Simulation summary

HSE06 gives a single As vacancy near where HfO2 meets the In-terminated (001) face of InAs (8.1 Å from interface 1 toward the InAs bulk, top cation-terminated (001) InAs/HfO2 boundary, bonds to 4 In) (remark: one site in one model; one charge is only metastable; this method missed its lab check) a defect transition level (+3/+2) above EV of InAs of 0.36 eV, a CTL (+3/+2) depth below the InAs CBM of -0.11 eV, a +3/+2 CTL referenced to the VBM of amorphous HfO2 of 2.92 eV, a trap depth below the conduction band of amorphous HfO2, +3/+2 transition of 2.64 eV, a defect transition level (+2/+1) above EV of InAs of -0.22 eV and a CTL (+2/+1) depth below the InAs CBM of 0.46 eV.